| crystal | symmetry | case | functional | remark | result |
|---|---|---|---|---|---|
| ordered Ti4Si0.5Ge0.5C2S | Imm2 | - | SevenNet-l3i5 (machine-learned potential) | - | formation enthalpy -1.1 eV per atom |
| Fe2Ni5 | C2/c | - | GGA-PBEsol | without LO-TO splitting | ω_max(Γ) 298 1/cm |
| SiC | C2 | Si-site Ga (site 2 of 3), substitution level 1/15 | r²SCAN | doubtful: two programs disagree under PBEsol | unit-cell edge length b 14.03 Å; ⟨d⟩ from the doped site to its 2 NNs 1.949 Å |
| BaCdCu4O6 | C2/m | - | HSE03 | - | calculated E_gap 0.0 eV |